Crystal & Space group & System & Method & Remark & Result \\
\hline
gas-phase reaction Si(CH3)2(N(CH3)2)2 + B(OH)(OSiH3)2 → Si(CH3)2(N(CH3)2)(OB(OSiH3)2) + HN(CH3)2 & - & second reactant: a molecular model of boron's hydroxyl; surface modeled: silica & PW6B95-D3(BJ)//ωB97X-D3(BJ) & not checked against measurements; part of the path wasn't followed, so the barrier may be higher & enthalpy of the singlet transition state relative to the separated reactants at 298 K 41.8 kJ/mol \\
amorphous InGaZnO4 (cooled at 270 K/ps) & - & O atom (bonded to 2 Ga and 2 Zn; 3.51 Å from the defect) at an O vacancy (charge +2; the missing O was bonded to 2 Ga and 1 Zn; nearest metals Ga at 2.1 Å, Ga at 2.7 Å, Zn at 2.7 Å, Ga at 3.4 Å and Zn at 3.9 Å) & LAK on r2SCAN geometries & such values missed their lab check; a learned potential made the glass & nuclear quadrupole coupling constant C_Q of ¹⁷O 1.57 MHz \\
amorphous SiO2 with 4.1 OH per nm² & - & reaction O-H* + HfCl4 → O-HfCl3* + HCl at a full inhibitor layer of trimethoxy(propyl)silane (bound by Si(nPr)(OMe)3 + H* → SiC5H13O2* + CH4O; 2.8 per nm²), 1.45 nm² cell, gas at 10 Pa & transition-state theory on r2SCAN+rVV10 & not checked against measurements; an unconfirmed saddle; one patch of a glass that a learned potential made; the slab has a lower form; with estimated vibrations & kB T² d ln k/dT for the reaction from the adsorbed state at 250 °C 1.01 eV; log10(A / s⁻¹) for the reaction from the adsorbed state at 250 °C 13.1; log10(k/s⁻¹) from the adsorbed state at 250 °C 3.4; log10 of the reverse rate constant in s⁻¹ at 250 °C 10.0; log10 γ (γ = reaction probability per collision) at 250 °C -6.5 \\
β-trisilicon tetranitride & P63/m & Li at an interstitial site (Li_i), charge +1, no free-carrier scattering, 1e20 defects/cm³, 300 K, relaxation-time approximation & PBEsol (partly with r2SCAN force constants) + T-matrix and Boltzmann transport & the same calculation in r2SCAN missed its lab check on dopants that give free carriers; the defect's scattering is probably a little low; this method makes the pure crystal's conductivity far too high; rough, as an atom is too loosely held to be harmonic & phonon frequency at 50% cumulative lattice thermal conductivity 4.7 THz; MFP below which phonons contribute 50% of the lattice thermal conductivity 210 nm \\
gaseous MoO & - & name: molybdenum monoxide & r2SCAN-D4//ωB97X-D3(BJ) & the triplet is spin-contaminated, so the true gap may differ much & triplet–quintet electronic energy gap, E(triplet) − E(quintet) 0.47 eV \\
CH3Br adsorbed on the Mo/N-terminated (001) surface of β-Mo2N & - & - & detailed balance with unit sticking on rev-vdW-DF2 & this method missed its lab check on binding energies & log10 of the desorption rate constant in s⁻¹ at 200 °C 6.4; log10 of the desorption rate constant in s⁻¹ at 300 °C 7.9; log10 of the desorption rate constant in s⁻¹ at 400 °C 8.8 \\
an isolated pair of neutral Pb and Bi atoms & - & lowest electronic state found, head-on collision, by centre-of-mass energy & scalar-relativistic LDA & not checked against measurements; lacks spin-orbit coupling, which matters here & minimum interatomic separation R_min in a collision at 1 eV 2.080 Å; minimum interatomic separation R_min in a collision at 3 eV 2.000 Å; minimum interatomic separation R_min in a collision at 10 eV 1.832 Å; minimum interatomic separation R_min in a collision at 30 eV 1.613 Å; minimum interatomic separation R_min in a collision at 100 eV 1.339 Å \\
product complex for the gas-phase ligand-exchange reaction Ir(CH2CHCH2)(CO)3 + Si2H6 → IrH(CO)3 + CH2CHCH2SiH2SiH3 & - & singlet & ωB97X-D3(BJ) & - & entropy relative to the separated reactants at 298 K and 1 bar -169.6 J/(mol K); overall charge on the first reactant's atoms by Hirshfeld (stockholder) partitioning 0.03 e \\
amorphous indium gallium zinc oxide with an atomic ratio of In:Ga:Zn = 5:1:6 & - & In atom (bonded to 5 O at 2.04 to 2.27 Å), defect-free, quenched sample 1 & r2SCAN with semicore states & such values missed their lab check, which had only other elements; a learned potential made the glass & ¹¹⁵In quadrupolar coupling constant C_Q -122 MHz \\
RuH(PF3)4 adsorbed on the Ru(0001) surface & - & - & rev-vdW-DF2 & this method missed its lab check; a bond is so stretched that an adsorbate may be little more than its pieces; some starts fell apart, so it may be short-lived & ΔEf [Ru(s), HF(g), PH3(g), H2(g) reference] -9.74 eV \\
gaseous Se(OMe) & - & name: methoxoselenium & ωB97X-D3(BJ) & - & distance between Se and O 1.760 Å \\
Co(0001) (clean surface) & - & C atom (bonded to N and 2 C) of intact adsorbed aniline, coverage 1.19 per nm² & r2SCAN+rVV10 & - & interatomic distance between bonded C and N atoms 1.41 Å; d_min(C–C) 1.42 Å; longest C–C bond 1.43 Å; perpendicular height above the outermost heavy atom of the adsorbate-free substrate 2.2 Å \\